First-principles data

At the r²SCAN level, iron arsenide (Fe3As) (No. 221) shows a compression modulus of 158 GPa.
According to SevenNet-0 (machine-learned potential), lithium ytterbium yttrium fluoride (Li2YbYF8) (No. 82) has a compression modulus of 78 GPa.
According to PBEsol, niobium tungsten chromium nitride (Nb4WCr3N4) (No. 38) has a compression modulus of 311 GPa.
At the SevenNet-0 (machine-learned potential) level, lead zinc telluride (PbZnTe2) (No. 12) shows a compression modulus of 21 GPa.
According to PET-OMAD-S (machine-learned potential), barium indium arsenide (BaIn4As2) (No. 12) has a compression modulus of 40 GPa.
At the PET-MAD-S 1.6 (machine-learned potential) level, Na2TlInBr4 (Imma) shows a compression modulus of 21 GPa.
At the MACE-MPA-0 (machine-learned potential) level, calcium titanium bismuth oxide (Ca2TiBiO6) (No. 146) shows a compression modulus of 96 GPa.
At the SevenNet-0 (machine-learned potential) level, Ni12SnSi3 (P4/mmm) shows a compression modulus of 190 GPa.